optB88-vdW//rev-vdW-DF2 run on elementary step CHCHCH* → C2H2* + CH* on CoAl(110) with mixed Al/Co termination (remark: not checked against measurements) finished: reaction energy (each species adsorbed separately) = -0.74 eV
BEEF-vdW on rev-vdW-DF2 geometries run on clean (-111) surface of monoclinic ZrO2, ordered monolayer of the carboxylic acid C13H26O2 (R-COOH → RCOO* + H*, R = dodecyl, H* on a surface anion), 2.25 molecules/nm², 1 per cell (remark: not checked against measurements) finished: reaction energy per molecule (from the uncoated surface and the gas, negative if favourable) = -2.57 eV
r2SCAN+rVV10//rev-vdW-DF2 run on W(CO)(ads) on Si-terminated WSi2(112), tetragonal phase (remark: the same calculation in rev-vdW-DF2 missed its lab check) finished: formation energy (against W(s), CH4(g), H2O(g) and H2(g)) = 2.25 eV
DFT (PBEsol) run on coincidence interface of tetragonal MoSi2(110) with TiN(001), 6:12 heterointerface supercell, azimuthal angle 1.7°, misfit strain of 2.7% and -3.8% accommodated in TiN (remark: not checked against measurements; an idealized interface; the partner is strained, as a thick film wouldn't be) finished: work of cleaving inside the MoSi2, leaving its interfacial layer attached = 3.61 J/m²
r2SCAN+rVV10 run on atomic H adsorbed on 4H-SiC(0001), with one OH on each top Si atom, coverage 1.02 per nm² (remark: an idealized termination) finished: net Bader charge on the adsorbate = 0.01 e, vacuum level shift on adsorption = 0.03 eV, magnitude of the adsorbate's Hirshfeld spin moment = 0.91 μB
ωB97M(2)//PBE0-D3(BJ) run on gas-phase reaction Ti(OMe)3(OiPr) → TiH(OMe)3 + Me2CO (remark: not checked against measurements; the saddle lies below the separated products) finished: activation enthalpy at 298 K (one step) = 186.6 kJ/mol
r2SCAN+rVV10 with HSE06 band edges run on In4AsP3 (space group P-43m), N_{i} defect, alloy with ordered site occupancies (remark: a lower state may be missing; such peaks were too low in GaN) finished: emission peak if radiative (electron capture at charge +1) = 0.53 eV
ωB97M-V without VV10//ωB97X-D3(BJ) run on gaseous MoOBr3, name: tribromooxomolybdenum (remark: not checked against measurements) finished: mean static electronic polarizability = 16.6 Å³
B2GP-PLYP-D3(BJ)//ωB97X-D3(BJ) run on gas-phase dissociative electron attachment e⁻ + Zn(OSiMe3)2 → Zn(OSiMe3) + OSiMe3⁻ (remark: not checked against measurements) finished: thermochemical threshold energy at 0 K = 1.55 eV
DFT (r2SCAN) run on MoC (molybdenum monocarbide) (space group P-6m2), vacancy-assisted ruthenium migration, Mo-site substitutional–vacancy pair, vacancy also on the Mo site finished: Bader charge of Ru (at the transition state) = 0.60 e, magnetic moment of Ru (at the transition state) = 0.0 μB, relaxation volume (at the transition state) = -0.9 Å³, shortest Ru-C distance (at the transition state) = 2.13 Å
DFT (PBEsol) run on single Mo adatom on a (1×1) W bilayer on Mo(110) (remark: not checked against measurements; the added element's arrangement is assumed) finished: hopping diffusion barrier in the easiest direction = 0.801 eV
HSE06 on r2SCAN+rVV10 geometries run on Hf0.5Zr0.5O2 (Pca2₁) doped with Ce at 6.25% of the cation sublattice, uniform cation-plane-crossing switching path through Pbcm (oxygen crosses), (111) film, ε_biax = +2%, one quasirandom Hf15Zr15Ce2O64 cell finished: theoretical band gap (at the transition state) = 3.81 eV
r2SCAN with semicore states run on underdense amorphous InGaZnO4 of density 5.24 g/cm³, O atom (bonded to 2 In and 2 Zn at 2.05 to 2.23 Å), quenched, defect-free, sample ID 7 (remark: such values missed their lab check; a learned potential made the glass) finished: quadrupole coupling C_Q of ¹⁷O = 6.05 MHz
DFT (PBEsol) run on clean (2 × 1) Si(001) surface, band of the symmetric Si-H stretch of SiH2 bonded to two Ge (one mode per cell) at the reacting site after the step SiH2(g) → SiH2* (at the two atoms of one dimer (bare Ge and bare Ge)), lateral cell size 2.4 nm² (remark: the product may have lower forms) finished: mean length of the stretching bonds = 1.498 Å
r2SCAN+rVV10 run on Hf0.5Zr0.5O2 (Pca2₁) doped with Ce at 25% of the cation sublattice, stress-free, Hf12Zr12Ce8O64 SQS supercell, one configuration finished: lattice constant a = 5.317 Å, lattice constant b = 5.156 Å, lattice constant c = 5.178 Å
DFT (PBEsol) run on Al (aluminum) (space group Fm-3m), migration of the Mg_{Al}–V_{Al} pair, path: the lowest for long-range travel finished: migration barrier = 0.57 eV
HSE06 on r2SCAN geometries run on amorphous In-Ga-Zn oxide (In:Ga:Zn = 10:1:1), O atom (bonded to 3 In; 3.19 Å from the defect) at an O vacancy (charge 0; the missing O was bonded to 2 In and 1 Zn; nearest metals In at 1.7 Å, In at 1.9 Å, Zn at 2.1 Å, In at 3.4 Å and In at 3.5 Å) (remark: such values missed their lab check; a learned potential made the glass; it may ionize in a larger cell) finished: quadrupole coupling C_Q of ¹⁷O = -3.82 MHz
ωB97X-D3(BJ) run on gaseous TiCl3(NH2)⁺, doublet, cation of: amidotrichlorotitanium finished: Ti-Cl distance (center to ligand) = 2.119 Å, Ti-N distance = 2.096 Å, Cl-Ti-Cl angle = 115 degrees, smallest Cl-Ti-N angle = 101 degrees, largest Cl-Ti-N angle = 105 degrees
r2SCAN + Landauer transport run on B20 CoSi(001) / about 10 Å of melt-quenched TaN / B20 CoSi(001) junction, 3 small samples averaged, order bottom to top, close-packed directions aligned (remark: this method missed its lab check on sharp joins of pure metals; a learned potential made the glass; sensitive to the cell, as the crystal has few channels) finished: specific resistance = 91.5 fΩ m²
r2SCAN on r2SCAN+rVV10 geometries run on Ir(111)-(2×2) with 0.25 ML of O in fcc sites, C atom (bonded to 2 H, C and S) of intact adsorbed BuSH, adsorption density 0.98 nm⁻² finished: Bader charge of C (ground state) = -0.10 e, Bader charge of C (with the core hole, counting its charge) = -1.09 e, adsorbate's gain of Bader electrons with the core hole (which overstates the charge transfer) = 0.53
DFT (r2SCAN) run on amorphous In-Ga-Zn oxide (In:Ga:Zn = 2:2:1), H atom (neighbours In at 1.89 Å (which has 5 O), In at 1.92 Å (5 O); nearest O at 2.62 and 2.69 Å) at interstitial H (charge -1; as H on metal; nearest metals In at 1.9 Å, In at 1.9 Å, Zn at 3.0 Å, Ga at 3.3 Å and In at 3.4 Å) (remark: such values missed their lab check, which had only other elements; a learned potential made the glass; usually not the lowest form at this charge) finished: quadrupole coupling C_Q of ²H = 0.060 MHz, field-gradient asymmetry η = 0.20
PBEsol ΔSCF on r2SCAN+rVV10 geometries run on (0001)-oriented β-Si3N4 with surface concentrations of 6.0 × 10¹⁴ NH2/cm² and 6.0 × 10¹⁴ NH/cm², C atom (in C7H13N2Zr; bonded to H, 2 C and Zr; one of 5 alike) of the adsorbed product of the step N-Zr(C5H5)(NMe2)2* + NH3 → N-Zr(C5H5)(NH2)(NMe2)* + HNMe2 (earlier: ZrCp(NMe2)3 binds at N-H and loses NMe2 as HNMe2), adsorption density 0.67 nm⁻² (remark: not checked against measurements; the product may have lower forms) finished: core-level C 1s binding-energy shift (relative to C bonded to H, 2 C and Zr in gaseous ZrCp(NMe2)3) = -0.95 eV
ωB97X-D3(BJ) run on reactant complex of the gas-phase oxidative addition Rh(acac)(CO) + HI → RhH(acac)I(CO), singlet; acac: acetylacetonate finished: I-H distance (bond that the reaction breaks) = 1.61 Å, I-H Mayer bond order (bond that the reaction breaks) = 0.95, Rh-I distance (bond that the reaction forms) = 2.58 Å, Rh-I Mayer bond order (bond that the reaction forms) = 0.61, Rh-H distance (bond that the reaction forms) = 3.14 Å, Rh-H Mayer bond order (bond that the reaction forms) = 0.00
ωB97M-V//ωB97X-D3(BJ) run on cleavage of the Se(NH2)–Cl bond in gas-phase SeCl(NH2) (remark: not checked against measurements) finished: bond dissociation energy at 0 K = 2.55 eV
scalar-relativistic CCSD(T) run on isolated neutral Cr–Nb diatomic system, lowest-lying state found, classical elastic scattering, repulsive part of the interaction, vs. relative kinetic energy (remark: not checked against measurements; less sure, as one determinant describes the pair poorly) finished: momentum-transfer cross section (at 100 eV) = 3.52 Å², momentum-transfer cross section (at 300 eV) = 2.33 Å², momentum-transfer cross section (at 1000 eV) = 1.34 Å², momentum-transfer cross section (at 3000 eV) = 0.684 Å²
transition-state theory on r2SCAN-D4//PBE0-D3(BJ) run on gas-phase reaction Hf(NHiPr)(NMe2)3 → HfH(NMe2)3 + HN=CMe2 (remark: not checked against measurements; the saddle lies below the separated products) finished: log10 of the high-pressure rate constant in s⁻¹ (200 °C) = -3.5, log10 of the high-pressure rate constant in s⁻¹ (300 °C) = -0.7, log10 of the high-pressure rate constant in s⁻¹ (400 °C) = 1.4
rev-vdW-DF2 run on solid Zn(Et)2, molecular solid, I41md, 2 f.u. per primitive cell (remark: this method missed its lab check on differences between like compounds; melting and decomposition are ignored; this method overstates metal-organics' vapor pressures, on average over tenfold; this functional's sublimation energies depend on the pseudopotentials) finished: log10 of the vapor pressure in Pa (-75 °C) = -1.0, log10 of the vapor pressure in Pa (-25 °C) = 2.3, log10 of the vapor pressure in Pa (25 °C) = 4.5, sublimation temperature at a vapor pressure of 1 Torr = 245 K
DFT (PBEsol) run on MoSi2 (molybdenum disilicide) (space group I4/mmm), Mo lattice sites left vacant at random, c = 3.2/100 per lattice site, or 10% relative to Mo sites only finished: typical distance from Mo to the nearest Mo = 3.16 Å, typical distance from Mo to the nearest Si = 2.57 Å, typical distance from Si to the nearest Si = 2.58 Å
r2SCAN+rVV10//rev-vdW-DF2 run on CHNH* → HCN* + H* step on the Si-terminated IrSi(011) slab (axes b < a < c) (remark: the same calculation in rev-vdW-DF2 missed its lab check) finished: activation barrier from the adsorbed reactant = 1.74 eV
rev-vdW-DF2 run on I-covered Cu(111) surface (atomic I adlayer), simulation cell of 0.9 nm² in the surface plane finished: work function (1.1 per nm²) = 4.90 eV, mean Bader charge per adsorbate (1.1 per nm²) = -0.25 e, work function (2.2 per nm²) = 4.85 eV, mean Bader charge per adsorbate (2.2 per nm²) = -0.25 e, work function (3.3 per nm²) = 4.84 eV, mean Bader charge per adsorbate (3.3 per nm²) = -0.25 e
r2SCAN-D4//ωB97X-D3(BJ) run on electron-attachment-induced dissociation of gaseous SrBr into Br⁻ and a neutral strontium atom (remark: not checked against measurements) finished: thermochemical threshold energy at 0 K = 0.70 eV
rev-vdW-DF2 run on dissociation of adsorbed SiHCl into SiCl* and H* on Si-terminated NiSi2(111) (remark: not checked against measurements) finished: reaction energy (each species adsorbed separately) = 0.02 eV